Calculated properties

## DyNiGe₂ (Cmcm)
r²SCAN results
enthalpy of formation: -0.75 eV atom⁻¹